Computed values

| crystal | method | remark | formation energy referenced to solid W and gas-phase CH₄, H₂O and H₂ [eV] |
|---|---|---|---|
| W(CO) adsorbed on W(110) | optB88-vdW//rev-vdW-DF2 | the same calculation in rev-vdW-DF2 missed its lab check | 1.82 |